Calculated properties

formula & space group & system & functional & remark & formation energy [eV] \\
\hline
Y8GeAs4S3 & R-3m & neutral B interstitial, 32-atom cell, from the pure elements & HSE & doubtful: it includes the strain energy of another functional's geometry & 2.7 \\
MgIrZn2O6 & R3 & neutral Ir vacancy, 40-atom cell, from the pure elements & MS-PBEl & doubtful: it includes the strain energy of another functional's geometry & 7.1 \\
tetragonal WPdNi$_{2}$Ge$_{2}$ & P4mm, no. 99 & neutral point defect Pd$_{\mathrm{Ni}}$, 24-atom supercell, elemental reference states & HSE & doubtful: it includes the strain energy of another functional's geometry & 0.2 \\
orthorhombic Sc$_{2}$CrSbO$_{8}$ & Cmmm, no. 65 & neutral point defect Sb$_{\mathrm{Sc}}$, 24-atom supercell, elemental reference states & DFT-LDA & doubtful: it includes the strain energy of another functional's geometry & 5.7 \\
Ga4Se3S & Pmn21 & neutral Ga vacancy (site 4 of 4), 32-atom cell, from the pure elements & rVV10 & - & 2.5 \\
orthorhombic TaIrSi & Pnma, no. 62 & neutral point defect C$_{\mathrm{i}}$, 24-atom supercell, elemental reference states & HSE & doubtful: it includes the strain energy of another functional's geometry & 2.1 \\
rhombohedral ordered In$_{0.2}$Ga$_{0.8}$As$_{0.2}$Sb$_{0.8}$ & R3m, no. 160 & neutral point defect Ga$_{\mathrm{i}}$, 30-atom supercell, elemental reference states & HSE & doubtful: it includes the strain energy of another functional's geometry & 2.0 \\
monoclinic Ag$_{4}$CuIn & Cm, no. 8 & neutral point defect V$_{\mathrm{In}}$ (12-fold site), 36-atom supercell, elemental reference states & WC & doubtful: it includes the strain energy of another functional's geometry & 0.9 \\
Ba2ZnGa4Si3 & P-4m2 & neutral Si vacancy (4-fold site), 30-atom cell, from the pure elements & DFT-LDA & doubtful: it includes the strain energy of another functional's geometry & 0.2 \\
tetragonal Ti$_{2}$IrRhNi$_{2}$Al$_{2}$ & P$\bar{4}$m2, no. 115 & neutral point defect Ti$_{\mathrm{Al}}$, 32-atom supercell, elemental reference states & r²SCAN & - & 1.0 \\
triclinic Pb$_{5}$SnSSe$_{5}$ & P1, no. 1 & neutral point defect S$_{\mathrm{Se}}$ (site 3 of 5), 36-atom supercell, elemental reference states & DFT-LDA & doubtful: it includes the strain energy of another functional's geometry & -0.1 \\
monoclinic Sr$_{2}$Ca$_{2}$Au & C2/m, no. 12 & neutral point defect V$_{\mathrm{Au}}$, 30-atom supercell, elemental reference states & vdW-DF-C09 & doubtful: it includes the strain energy of another functional's geometry & 2.1 \\
orthorhombic CaYZn$_{4}$ & Immm, no. 71 & neutral point defect Y$_{\mathrm{i}}$, 24-atom supercell, elemental reference states & GAM & doubtful: it includes the strain energy of another functional's geometry & 2.3 \\
rhombohedral ordered Mg$_{0.25}$Cd$_{0.5}$Zn$_{0.25}$S & R3m, no. 160 & neutral point defect Zn$_{\mathrm{Mg}}$, 32-atom supercell, elemental reference states & HSE & doubtful: it includes the strain energy of another functional's geometry & 1.3 \\
orthorhombic Ti$_{2}$TaW$_{3}$N$_{6}$ & Pmm2, no. 25 & neutral point defect V$_{\mathrm{N}}$ (next to 2 Ti and 4 W), 24-atom supercell, elemental reference states & SCAN+rVV10 & doubtful: it includes the strain energy of another functional's geometry & 3.5 \\
orthorhombic IrCo$_{6}$Ni$_{5}$ & Cmmm, no. 65 & neutral point defect V$_{\mathrm{Co}}$ (next to 4 Co, 1 Ir and 7 Ni), 36-atom supercell, elemental reference states & r²SCAN & - & 1.7 \\
triclinic In$_{7}$PAs$_{4}$Sb$_{2}$ & P1, no. 1 & neutral point defect As$_{\mathrm{Sb}}$ (site 1 of 2), 28-atom supercell, elemental reference states & MACE-MPA-0 (machine-learned potential) & - & -0.3 \\
monoclinic Zr$_{3}$InC & C2/m, no. 12 & neutral point defect V$_{\mathrm{Zr}}$ (14-fold site), 30-atom supercell, elemental reference states & r²SCAN & - & 2.6 \\
tetragonal Ca$_{2}$MnPd$_{9}$ & P4/mmm, no. 123 & neutral point defect V$_{\mathrm{Pd}}$ (site 3 of 4), 24-atom supercell, elemental reference states & SOGGA11 & doubtful: it includes the strain energy of another functional's geometry & 0.8 \\
monoclinic AgBiW$_{2}$O$_{8}$ & C2/m, no. 12 & neutral point defect Bi$_{\mathrm{i}}$, 24-atom supercell, elemental reference states & r²SCAN & - & 3.7 \\
monoclinic ZrTi$_{2}$SnSe$_{8}$ & C2/m, no. 12 & neutral point defect Sn$_{\mathrm{Ti}}$, 36-atom supercell, elemental reference states & r2SCAN+D3(BJ) & - & 2.7 \\
monoclinic SrAl$_{6}$HfO$_{12}$ & C2, no. 5 & neutral point defect V$_{\mathrm{O}}$ (site 2 of 6), 40-atom supercell, elemental reference states & HSE & - & 6.3 \\
orthorhombic Ag$_{3}$GeS$_{4}$ & Pmn2$_{1}$, no. 31 & neutral point defect V$_{\mathrm{Ge}}$, 32-atom supercell, elemental reference states & SOGGA & doubtful: it includes the strain energy of another functional's geometry & 1.6 \\
tetragonal TaCu$_{2}$Zn$_{3}$ & P4/mmm, no. 123 & neutral point defect Cu$_{\mathrm{Ta}}$, 24-atom supercell, elemental reference states & HSE & doubtful: it includes the strain energy of another functional's geometry & 0.8 \\
tetragonal LaNiRuGe$_{2}$ & I$\bar{4}$m2, no. 119 & neutral point defect La$_{\mathrm{Ru}}$, 25-atom supercell, elemental reference states & PET-OMat-S (machine-learned potential) & - & 1.9 \\
orthorhombic CuGe$_{2}$P$_{3}$ & Imm2, no. 44 & neutral point defect V$_{\mathrm{Cu}}$, 30-atom supercell, elemental reference states & BEEF-vdW & doubtful: it includes the strain energy of another functional's geometry & 0.9 \\
tetragonal Pt$_{3}$Cu$_{2}$Al$_{10}$ & I4/mmm, no. 139 & neutral point defect Al$_{\mathrm{Pt}}$ (site 1 of 2), 30-atom supercell, elemental reference states & r2SCAN+SOC & doubtful: it includes the strain energy of another functional's geometry & 3.1 \\
monoclinic InGa$_{2}$B$_{2}$As$_{5}$ & Cm, no. 8 & neutral point defect V$_{\mathrm{As}}$ (site 1 of 5), 30-atom supercell, elemental reference states & GGA-PBEsol & doubtful: it relaxed to a cell whose proportions differ from the given one's by over 8% & 0.3 \\
triclinic Ge$_{15}$C & P1, no. 1 & neutral point defect F$_{\mathrm{i}}$, supercell of 32 atoms, under carbon-rich conditions & SG4 & doubtful: it includes the strain energy of another functional's geometry & -1.7 \\
orthorhombic ordered Ga$_{0.5}$Al$_{0.5}$As$_{0.25}$Sb$_{0.75}$ & Pmm2, no. 25 & neutral point defect As$_{\mathrm{Ga}}$ (next to 2 As and 2 Sb), 32-atom supercell, elemental reference states & DFT-LDA & doubtful: it includes the strain energy of another functional's geometry & 1.3 \\
monoclinic ordered MoS$_{0.75}$Se$_{0.75}$Te$_{0.5}$ & Cm, no. 8 & neutral point defect V$_{\mathrm{Mo}}$ (site 1 of 4), 24-atom supercell, elemental reference states & rev-vdW-DF2 & doubtful: it relaxed to a cell whose proportions differ from the given one's by over 8% & 5.3 \\
triclinic Ga$_{6}$Al$_{2}$N$_{5}$As$_{3}$ & P1, no. 1 & neutral point defect H$_{\mathrm{i}}$, 32-atom supercell, elemental reference states & r2SCAN+SOC & doubtful: it includes the strain energy of another functional's geometry & 0.7 \\